## non-crystalline In₂O₃, O atom (bonded to 4 In at 2.08 to 2.27 Å), quenched sample no. 3, free of defects
HSE06 on r²SCAN geometries results
remark: such values missed their lab check; a learned potential made the glass
NQCC C_Q for ¹⁷O: -2.27 MHz

## BuPO3H2 adsorbed on bare TiN(100), intact molecule, surface coverage 0.56 nm^-2
rev-vdW-DF2 results
remark: at best metastable, as a reacted form is lower in r2SCAN+rVV10
length of the shortest adsorbate-to-surface O-Ti bond: 2.12 Å

## R3m InGaZnO₄ with 11.1% of the Zn atoms replaced by Ti (1.4×10²¹ cm⁻³), crystal with Ga and Zn in separate layers, periodic array of neutral dopants, at the undoped r2SCAN lattice, site symmetry m
DFT-r2SCAN results
remark: not checked against measurements
magnetic moment per impurity atom: 0.81 μ_B

## H/Si(100)-(2×1) (1 H per dimer atom, then H → Br at 6.8 nm⁻²), recoil ejection of Br from the surface, outermost Br atom with 1 Br-Si bond to the surface, recoil along the outward surface normal, 1.18 nm² cell, 0 K
PBEsol on r²SCAN geometries results
remark: the same calculation in r2SCAN missed its lab check on differences between elements' cohesive energies
energy to remove a neutral Br atom to infinity without relaxation: 3.74 eV

## Ni in place of one Rh atom 5.2 Å below the Rh(110) surface
rev-vdW-DF2 results
remark: this method missed its lab check on pure metals
substitutional defect formation energy E_f (μ_Ni from ferromagnetic bulk Ni, μ_Rh from bulk Rh): 0.15 eV

## clean (0001) surface of cobalt, C atom (in C2H6Si; bonded to 3 H and Si; one of 2 alike) of the adsorbed product of the step SiMe3* → SiMe2* + Me* (earlier: SiMe3(NMe2) dissociates at its bond to NMe2), coverage = 1.19/nm2
r²SCAN on r²SCAN+rVV10 geometries results
remark: the product may have lower forms
ground-state partial charge on C from Bader analysis: -0.66 e
final-state Bader charge of C, including the core-hole charge: -1.37 e
increase in the adsorbate's Bader electron population with the core hole (an overestimate of the charge transfer): 0.82

## isolated neutral Xe–Tl atom pair, state: lowest found, energy reference: free atoms
scalar-relativistic PBE0 results
remark: not checked against measurements; lacks spin-orbit coupling, which matters here
interaction energy ΔE_int at 2 Å: 9.623 eV
interaction energy ΔE_int at 2.2 Å: 5.020 eV
interaction energy ΔE_int at 2.4 Å: 2.598 eV
interaction energy ΔE_int at 2.6 Å: 1.310 eV
interaction energy ΔE_int at 2.8 Å: 0.628 eV
interaction energy ΔE_int at 3 Å: 0.275 eV

## W monomer at a close-packed step on Cu(100)
transition-state theory on RPBE with r²SCAN+rVV10's prefactor results
remark: the same calculation in r2SCAN+rVV10 missed its lab check on barriers; the adatom is metastable, as it's lower once it enters or rearranges the surface; functionals disagree on its spin; the prefactor is assumed, and may be tenfold off
interlayer mass-transport rate per path, exchange mechanism, downward, at 25 °C: 2.7e+07 s⁻¹
interlayer mass-transport rate per path, exchange mechanism, downward, at 100 °C: 2.6e+08 s⁻¹
interlayer mass-transport rate per path, exchange mechanism, downward, at 250 °C: 3.5e+09 s⁻¹
interlayer mass-transport rate per path, exchange mechanism, downward, at 400 °C: 1.5e+10 s⁻¹

## isolated neutral Na–Ti atom pair, lowest-lying state found, classical elastic scattering, repulsive part of the interaction, vs. relative kinetic energy
scalar-relativistic LDA results
remark: not checked against measurements
σm at 100 eV: 2.83 Å²
σm at 300 eV: 1.48 Å²
σm at 1000 eV: 0.685 Å²
σm at 3000 eV: 0.298 Å²

## aqueous conversion of [Si(C3H2O4)(C3H3O4)(OH)(H2O)2] (octahedral, singlet, ligand bound by 3 carboxyl O, protonated at carboxyl O) to [Si(C3H2O4)2(H2O)2] (octahedral, singlet, ligand bound by 4 carboxyl O), balanced by liquid water; ligand, in any protonation state: malonate
LC-ωPBE-D3(BJ)/SMD//B3LYP-D4 with no outer waters results
remark: not checked against measurements
standard Gibbs free energy change at 25 °C: -11.7 kJ/mol

## gaseous VCl2, name: vanadium dichloride
ωB97X-D3(BJ) results
central atom–ligand distance d(V–Cl): 2.205 Å
chlorine–vanadium–chlorine angle: 180 degrees

## one Au atom on free-standing monolayer 1T-PtSe2 with two Se vacancies, one in each face and as close as they can be
r²SCAN+rVV10 results
remark: not checked against measurements; leaving the opening costs more
penetration barrier through the sheet from the landing site: 1.94 eV

## the gas-phase ion-pair formation e⁻ + ZrCl(NH2)2 → ZrCl(NH2)⁺ + NH2⁻ + e⁻
ωB97M-V//ωB97X-D3(BJ) results
remark: not checked against measurements
thermochemical threshold at 0 K: 10.42 eV

## amorphous In-Zn oxide (In:Zn = 1:5), O atom (bonded to 1 In and 3 Zn; 3.36 Å from the defect) at an O vacancy holding one H (charge -1; as H on metal; the missing O was bonded to 4 Zn; nearest metals Zn at 1.8 Å, Zn at 1.9 Å, Zn at 2.2 Å, Zn at 2.8 Å and Zn at 3.4 Å)
HSE06 on r²SCAN geometries results
remark: such values missed their lab check; a learned potential made the glass; it may ionize in a larger cell; metals trap two of the electrons, and in HSE06 such forms are almost never as stable as charge +1
NQCC C_Q for ¹⁷O: 2.79 MHz

## ceria (CeO2) (Fm-3m), Ge on Ce's site
DD-RSH-CAM results
remark: this charge state isn't settled
dNN(Ge–O) at q = +4: 1.83 Å
displacement of Ge from the lattice site in charge state +4: 0.77 Å
dNN(Ge–O) at q = +3: 1.77 Å
displacement of Ge from the lattice site in charge state +3: 0.82 Å
dNN(Ge–O) at q = +2: 1.78 Å
displacement of Ge from the lattice site in charge state +2: 0.65 Å

## amorphous SiO2 with 4.1 OH per nm², reaction Mo(CO)6 → Mo(CO)5* + CO at a full inhibitor layer of 1,2,4-triazole (bound by triazole + OH* → C2H2N3* + H2O; 3.4 per nm²), 1.45 nm² cell
r²SCAN+rVV10 results
remark: one patch of a glass that a learned potential made; the slab has a lower form
reacting Mo···O separation at the transition state: 2.90 Å
reacting Mo···C separation at the transition state: 3.66 Å

## gas-phase ion-pair formation e⁻ + SiF3(acac) → SiF2(acac)⁺ + F⁻ + e⁻, acac: acetylacetonato
r²SCAN-D4//ωB97X-D3(BJ) results
remark: not checked against measurements
thermochemical threshold at 0 K: 8.01 eV

## bare Ru(0001), reaction HfCpCl3 → C5H4Cl3Hf* + H* (by C-H scission; HfCpCl3 = trichloro(cyclopentadienyl)hafnium) at a full inhibitor layer of bis(dimethylamino)dimethylsilane (bound by SiMe2(NMe2)2 → SiC6H17N2* + ½ H2; 1.9 per nm²), 1.57 nm² cell
r²SCAN+rVV10 results
remark: the inhibitors move aside, over an unknown barrier
Bader charge of the reacting Ru atom at the transition state: 0.07 e
Bader charge of the reacting C atom at the transition state: -0.30 e
Bader charge of the reacting H atom at the transition state: -0.03 e

## (Mg, Nb) co-doped SrTiO₃ perovskite (1 Mg and 2 Nb on Ti sites per 4 f.u.), most favorable arrangement found, cell and ions relaxed, space group P1, referred to pseudo-cubic axes a ≤ b ≤ c
DFT (LDA) results
remark: not checked against measurements
a-axis length: 3.910 Å
cell parameter along the b axis: 3.920 Å
c-axis lattice constant: 3.929 Å
V/f.u.: 60.23 Å^3
mean metal–anion–metal bridging angle between octahedra: 164.0 degrees
largest deviation of α, β or γ from 90°: 0.2 degrees

## Cl-terminated Si₀.₅Ge₀.₅(100)-(2×1) (one Cl per dimer atom), reaction Ge2H6 → GeH2(GeH3)* + H*, 1.22 nm² of surface per supercell
ωB97M-V//r²SCAN+rVV10 results
remark: r2SCAN+rVV10 missed its lab check on barriers; one random arrangement of the alloy
ETS − E(separated reactants): 1.60 eV

## non-crystalline HfO₂ with 6.7 surface OH groups per square nanometer, reaction OH* + CF3COOH → O2CCF3* + H2O, 1.19 nm² periodic slab, gas held at 10 Pa
transition-state theory on HSE06-D3(BJ)//r²SCAN+rVV10 results
remark: not checked against measurements; an upper limit; one patch of a glass that a learned potential made; with estimated vibrations
activation energy from the local Arrhenius slope for gaseous product desorption at 250 °C: 0.59 eV
common logarithm of k_des in s⁻¹ for the volatile product at 250 °C: 10.1

## hawleyite (CdS), W(Cd)
DFT-r2SCAN results
remark: this charge state isn't settled
dNN(W–S) at q = +1: 2.35 Å
displacement of W from the lattice site in charge state +1: 0.05 Å

## gaseous WF3Cl, name: chlorotrifluorotungsten
ωB97X-D3(BJ) results
remark: a ground state's spin is unsure
maximum F-W-F angle: 158 degrees

## hexagonal BN, C(B), at the measured lattice, charge 0, spin 1/2, about C3v symmetry, nucleus: B with 3 N at 1.44 Å, 4.34 Å from the atom with the most spin, mean of 3 alike
DFT-HSE06 results
remark: in a test radical the isotropic part was over 25% off the all-electron value
isotropic component of the boron-11 hyperfine interaction: -0.03 MHz
A_dip(¹¹B) (A∥ = A_iso + 2A_dip): -0.39 MHz

## CH₃* on Al/Ir-terminated IrAl(110)
RPBE//rev-vdW-DF2 results
remark: the same calculation in rev-vdW-DF2 missed its lab check on binding energies
Gibbs adsorption energy within the harmonic approximation at 200 °C and 10 Pa: -0.39 eV
Gibbs adsorption energy within the harmonic approximation at 300 °C and 10 Pa: -0.17 eV
Gibbs adsorption energy within the harmonic approximation at 400 °C and 10 Pa: 0.05 eV

## free-standing (100) slab of antipolar orthorhombic (Pbca) ZrO₂ with 6 cation layers, Miller indices referred to a 10.1 × 5.3 × 5.1 Å cell, NH substituted for O, 1 per 27 Å² surface cell on each side
r²SCAN+rVV10 results
remark: not checked against measurements
γ_surf (mean of both faces, relative to the crystal and free NH3 and H2O at 0 K): 2.87 J/m2
E − E_ref (ref.: bulk monoclinic P21/c with isolated NH₃ and H₂O at 0 K): 820.7 meV per cation
relative energy of the parent bulk polymorph, referenced to bulk monoclinic P21/c: 21.0 meV per cation
reaction energy relative to the bare film per O replaced by NH, with NH₃ consumed and H₂O released (negative if favorable): 1.260 eV

## gaseous tris(diethylamido)aluminium (Al(NEt2)3), Al atom (bonded to 3 N), isolated, in vacuum
HSE06 ΔSCF on r²SCAN+rVV10 geometries results
remark: its lab check passed, but lacked some of these elements; its calibration, in a metal, may not carry over
Al 2p3/2 core-electron binding energy (CEBE) relative to vacuum after calibration to a single measured line: 78.51 eV

## the aqueous cleavage of the Si-N bond of Si(NH2)(OH)2-N(SiH3)2 (a cluster model of silicon nitride) by HF, 3 further explicit waters, etchant at 1 mol/L, associative path
r²SCAN-D4/SMD//B3LYP-D4 results
remark: this method missed its lab check; the change with temperature is unreliable; probably overstates the barrier, as another protonated group would leave first; a lower path may exist; ωB97M-V's Si-N barriers are far below those from measured etch rates
log₁₀(k_TST/s⁻¹) per bond (80 °C, [etchant] = 1 M): 3.5

## S/Mo(100) with 2.5 S atoms nm⁻² adsorbed on the originally clean surface, reaction S(g) → S(surface), periodic surface cell, 0.79 nm² in area
RPBE//r²SCAN+rVV10 results
remark: r2SCAN+rVV10 missed its lab check; r2SCAN+rVV10's magnetism here may be an artefact
avg. reaction energy, zero to current coverage: -6.17 eV

## isolated Ru adatom on a pseudomorphic Nb monolayer on Ta(110)
DFT-PBEsol results
remark: the same calculation in r2SCAN+rVV10 missed its lab check on metal adatoms; the added element's arrangement is assumed
energy change on adsorbing an isolated atom on the surface (negative if bound): -7.161 eV

## gas-phase reaction Mg(OiPr)2 → Mg(OH)(OiPr) + propene
ωB97M-V//PBE0-D3(BJ) results
remark: not checked against measurements
reaction enthalpy change, ΔH_rxn (298 K): 56.8 kJ/mol
Gibbs free energy of reaction at 298 K and 1 bar: 2 kJ/mol
Gibbs free energy of reaction at 500 K and 1 bar: -37 kJ/mol
Gibbs free energy of reaction at 700 K and 1 bar: -77 kJ/mol

## amorphous In-Zn oxide (In:Zn = 1:1), O atom (bonded to 3 In and 1 Zn at 1.92 to 2.41 Å), defect-free, quenched sample 4
r²SCAN with semicore states results
remark: such values missed their lab check; a learned potential made the glass
NQCC C_Q for ¹⁷O: 3.35 MHz